Simulation summary

[optB86b-vdW] hexagonal diamond Si (P63/mmc): energy relative to the I-43m structure = -105.2 meV/atom